First-principles data

When Mg2Zr3NiIr2Al [Amm2] is calculated with r2SCAN meta-GGA, the shear modulus is 42.6 GPa, the E is 115 GPa, the Poisson's ratio is 0.35, the theoretical density is 8.27 g/cm3, the B is 130 GPa and the AU is 2.5.

When GeMgNiO₄ [Imma, orthorhombic] is calculated with r2SCAN+U, the shear modulus is 79.4 GPa, the E is 207 GPa, the Poisson's ratio is 0.30, the theoretical density is 5.06 g/cm3, the B is 177 GPa and the AU is 1.1.

When Ba₆OSi₂ [P2₁/c, monoclinic] is calculated with r2SCAN meta-GGA, the shear modulus is 12.1 GPa, the E is 30.7 GPa, the Poisson's ratio is 0.27, the theoretical density is 4.39 g/cm3, the B is 22.3 GPa and the AU is 0.42.

When AlCaSr₂ [P4mm, tetragonal] is calculated with r2SCAN meta-GGA, the shear modulus is 15.5 GPa, the E is 37.0 GPa, the Poisson's ratio is 0.19, the theoretical density is 2.53 g/cm3, the B is 19.8 GPa and the AU is 0.05.

When S₆Ta₃V [P6₃22, hexagonal] is calculated with r2SCAN meta-GGA, the shear modulus is 79.3 GPa, the E is 189 GPa, the Poisson's ratio is 0.19, the theoretical density is 7.40 g/cm3, the B is 100 GPa and the AU is 0.10.

When AgCuF₆Ga [C2/c, monoclinic] is calculated with r2SCAN meta-GGA, the shear modulus is 16.6 GPa, the E is 45.0 GPa, the Poisson's ratio is 0.35, the theoretical density is 4.82 g/cm3, the B is 44.9 GPa and the AU is 1.2.

As measured, Ag2O3S (P21/c) has a density of 5.4 g/cm³. We ran r2SCAN meta-GGA on Ag₂O₃S [P2₁/c, monoclinic] and found that its shear modulus is 12.9 GPa, its E is 35.9 GPa, its Poisson's ratio is 0.39, its theoretical density is 5.59 g/cm3, its B is 52.4 GPa and its AU is 0.76.

When FeCo2InN [P4/mmm] is calculated with r2SCAN meta-GGA, the shear modulus is 94.4 GPa, the E is 245 GPa, the Poisson's ratio is 0.30, the theoretical density is 8.80 g/cm3, the B is 203 GPa and the AU is 0.22.

We ran r2SCAN meta-GGA on Ca₃Co₄Si₄ [I4̄3m, cubic] and found that its shear modulus is 62.5 GPa, its E is 158 GPa, its Poisson's ratio is 0.27, its theoretical density is 4.37 g/cm3, its B is 113 GPa and its AU is 0.03.

We ran r2SCAN meta-GGA on ScPt3Ga3 [R-3] and found that its shear modulus is 61.7 GPa, its E is 163 GPa, its Poisson's ratio is 0.32, its theoretical density is 12 g/cm3, its B is 151 GPa and its AU is 0.09.

When AlNiY [P6̄2m, hexagonal] is calculated with r2SCAN meta-GGA, the shear modulus is 37.7 GPa, the E is 100 GPa, the Poisson's ratio is 0.33, the theoretical density is 5.35 g/cm3, the B is 98.4 GPa and the AU is 1.2.

When Al₃CNi₉ [P4/mmm, tetragonal] is calculated with r2SCAN meta-GGA, the shear modulus is 87.7 GPa, the E is 230 GPa, the Poisson's ratio is 0.31, the theoretical density is 7.37 g/cm3, the B is 203 GPa and the AU is 0.53.

When Ag₃Al₄AuCa₂ [P4̄m2, tetragonal] is calculated with r2SCAN meta-GGA, the shear modulus is 24.8 GPa, the E is 66.8 GPa, the Poisson's ratio is 0.35, the theoretical density is 5.72 g/cm3, the B is 72.1 GPa and the AU is 0.48.

We ran r2SCAN meta-GGA on CFTh [C2/m, monoclinic] and found that its shear modulus is 55.2 GPa, its E is 143 GPa, its Poisson's ratio is 0.29, its theoretical density is 9.30 g/cm3, its B is 110 GPa and its AU is 0.34.

We ran r2SCAN meta-GGA on FePd₂Se₂ [Ibam, orthorhombic] and found that its shear modulus is 33.3 GPa, its E is 89.3 GPa, its Poisson's ratio is 0.34, its theoretical density is 8.49 g/cm3, its B is 91.7 GPa and its AU is 0.25.

We ran r2SCAN meta-GGA on As₂CaPd₂Sc [P6₃/mmc, hexagonal] and found that its shear modulus is 34.5 GPa, its E is 91.6 GPa, its Poisson's ratio is 0.33, its theoretical density is 6.48 g/cm3, its B is 82.7 GPa and its AU is 0.40.

When Rh₂SiY [P6₃/mmc, hexagonal] is calculated with r2SCAN meta-GGA, the shear modulus is 77.4 GPa, the E is 201 GPa, the Poisson's ratio is 0.30, the theoretical density is 8.11 g/cm3, the B is 168 GPa and the AU is 0.24.

When AuCu₇ [Fm3̄m, cubic] is calculated with r2SCAN meta-GGA, the shear modulus is 54.0 GPa, the E is 146 GPa, the Poisson's ratio is 0.35, the theoretical density is 10.8 g/cm3, the B is 161 GPa and the AU is 1.4.

When Ir₂Sr₄Zn₃ [C2/m, monoclinic] is calculated with r2SCAN meta-GGA, the shear modulus is 18.7 GPa, the E is 47.9 GPa, the Poisson's ratio is 0.28, the theoretical density is 6.40 g/cm3, the B is 34.3 GPa and the AU is 0.79.

We ran r2SCAN+U on O₅PW [C2/c, monoclinic] and found that its shear modulus is 59.9 GPa, its E is 144 GPa, its Poisson's ratio is 0.20, its theoretical density is 5.67 g/cm3, its B is 47.5 GPa and its AU is 5.4.

When SbTi₄ [Imma, orthorhombic] is calculated with r2SCAN meta-GGA, the shear modulus is 51.0 GPa, the E is 133 GPa, the Poisson's ratio is 0.31, the theoretical density is 5.95 g/cm3, the B is 114 GPa and the AU is 1.8.

When Co₂Ga₃Ru [P4/mmm, tetragonal] is calculated with r2SCAN meta-GGA, the shear modulus is 100 GPa, the E is 253 GPa, the Poisson's ratio is 0.27, the theoretical density is 9.59 g/cm3, the B is 180 GPa and the AU is 0.19.

We ran r2SCAN+rVV10 on La₃OSn [Imm2, orthorhombic] and found that its shear modulus is 24.0 GPa, its E is 63.0 GPa, its Poisson's ratio is 0.31, its theoretical density is 6.57 g/cm3, its B is 53.8 GPa and its AU is 1.2.

We ran r2SCAN meta-GGA on RhSc₄ [I4/m, tetragonal] and found that its shear modulus is 25.8 GPa, its E is 69.0 GPa, its Poisson's ratio is 0.33, its theoretical density is 4.35 g/cm3, its B is 68.6 GPa and its AU is 4.3.

When CrNbRuV [P4mm, tetragonal] is calculated with r2SCAN meta-GGA, the shear modulus is 89.0 GPa, the E is 228 GPa, the Poisson's ratio is 0.28, the theoretical density is 8.76 g/cm3, the B is 173 GPa and the AU is 0.56.

We ran r2SCAN meta-GGA on InMoPd₆ [P4/mmm, tetragonal] and found that its shear modulus is 76.3 GPa, its E is 201 GPa, its Poisson's ratio is 0.32, its theoretical density is 11.4 g/cm3, its B is 184 GPa and its AU is 0.26.

We ran r2SCAN meta-GGA on AgF₄Sr [C2/m, monoclinic] and found that its shear modulus is 25.6 GPa, its E is 65.9 GPa, its Poisson's ratio is 0.28, its theoretical density is 4.85 g/cm3, its B is 49.3 GPa and its AU is 0.48.

We ran r2SCAN meta-GGA on Cu₂La₃Zn₄ [C2/m, monoclinic] and found that its shear modulus is 19.3 GPa, its E is 52.6 GPa, its Poisson's ratio is 0.36, its theoretical density is 6.81 g/cm3, its B is 61.9 GPa and its AU is 0.87.

We ran r2SCAN meta-GGA on Cl₃La₃O₆W [P6₃/m, hexagonal] and found that its shear modulus is 52.5 GPa, its E is 134 GPa, its Poisson's ratio is 0.27, its theoretical density is 6.33 g/cm3, its B is 98.1 GPa and its AU is 0.13.

We ran r2SCAN+rVV10 on CaLaSSe [R3m, rhombohedral] and found that its shear modulus is 39.7 GPa, its E is 99.8 GPa, its Poisson's ratio is 0.26, its theoretical density is 4.74 g/cm3, its B is 68.1 GPa and its AU is 1.3.

We ran r2SCAN meta-GGA on Ni₂RhSb₆ [P3̄1m, trigonal] and found that its shear modulus is 64.8 GPa, its E is 161 GPa, its Poisson's ratio is 0.24, its theoretical density is 8.15 g/cm3, its B is 102 GPa and its AU is 0.45.

We ran r2SCAN meta-GGA on NaBa3Nd3Si6O20 [Ama2] and found that its shear modulus is 44.1 GPa, its E is 114 GPa, its Poisson's ratio is 0.29, its theoretical density is 4.47 g/cm3, its B is 91.9 GPa and its AU is 0.06.